First-principles data

According to r²SCAN, Ag2 Ge1 S3 (Cmc2_1) has a m_e* of 0.20 m_0.